Simulation summary

formula & case & method & remark & trap energy ET − EV for the +4/+2 transition, with respect to the ZnO valence band [eV] \\
\hline
O vacancy with added 2 H near the interface of amorphous Al2O3 on ZnO(11-20) & a-Al₂O₃ side of interface 1, d = 0.5 Å & HISS & one site in one model; the passivant doesn't stay bonded at the defect; the same calculation in HSE06 missed its lab check & 1.62 \\